Calculated properties

crystal, symmetry, functional, result
CaInSb, Cmcm, r2SCAN+rVV10, Ca-3d N(EF) per eV per Ca atom 0.069; In-5s N(EF) per eV per In atom 0.033; In-5p N(EF) per eV per In atom 0.041; Sb-5s N(EF) per eV per Sb atom 0.001; Sb-5p N(EF) per eV per Sb atom 0.028
Fe₃GaSi₂, P6/mmm, r²SCAN, average volume per atom 14 Å³/atom